{"compound": "Nb5V2", "space_group": "I4/mmm", "method": "DFT (r2SCAN)", "average volume per atom [Å3/atom]": 16.7}